DFT results

Na3NiCr3S8 in R-3m, no. 166; r2SCAN; electron mass m* in the basal (ab) plane: 0.57 mₑ; effective electron mass in the c direction: 1.2 mₑ
PbZrO3 in Amm2, no. 38; r2SCAN; electron effective mass along the b axis: 0.34 mₑ; effective electron mass in the c direction: 0.35 mₑ; electron effective mass m_e* along the a direction: 0.43 mₑ
KGaSi3O8 feldspar in P-1, no. 2; r2SCAN; electron effective mass m_e* at 5° from c: 0.50 mₑ; effective mass of electrons at an angle of 6° to the normal of the (100) plane: 0.51 mₑ; electron effective mass m_e* (23° off the b-axis): 0.53 mₑ
BaSrMnTe3 in Cmcm; r²SCAN+rVV10; electron effective mass m_e* along the a direction: 0.37 mₑ; electron effective mass along the b axis: 0.64 mₑ; effective electron mass in the c direction: 0.74 mₑ
Ba8As3PCl4 in R-3m, no. 166; r²SCAN+rVV10; electron mass m* in the basal (ab) plane: 0.49 mₑ; effective electron mass in the c direction: 0.46 mₑ
Na4Au2BiSb in Amm2, no. 38; r²SCAN+rVV10; electron effective mass m_e* along the a direction: 0.10 mₑ; electron effective mass along the b axis: 0.58 mₑ; effective electron mass in the c direction: 1.1 mₑ
SrBi2B4O10 in P-1, no. 2; r2SCAN; conduction-band effective mass at 21° from [1−10]: 2.7 mₑ; conduction-band effective mass at 22° from [110]: 3.8 mₑ; electron effective mass at 19° from c*: 5.7 mₑ
K5Cl4F in I4/mmm; r²SCAN+rVV10; electron mass m* in the basal (ab) plane: 0.53 mₑ; effective electron mass in the c direction: 0.89 mₑ
K3Tl2AgCl6 in C2/m, no. 12; r²SCAN+rVV10; electron effective mass m_e* along the a direction: 0.50 mₑ; electron effective mass along the b axis: 0.52 mₑ; electron effective mass perpendicular to the ab plane: 1.7 mₑ
Zr3TeCl7 in P3m1, no. 156; r²SCAN+rVV10; electron mass m* in the basal (ab) plane: 21 mₑ; effective electron mass in the c direction: 4.9 mₑ
RbCuCl2F in I4/mcm; r2SCAN; electron mass m* in the basal (ab) plane: 10 mₑ; effective electron mass in the c direction: 1.1 mₑ
Ac2GeBr2 in R-3m, no. 166; r²SCAN+rVV10; electron mass m* in the basal (ab) plane: 0.31 mₑ; effective electron mass in the c direction: 2.3 mₑ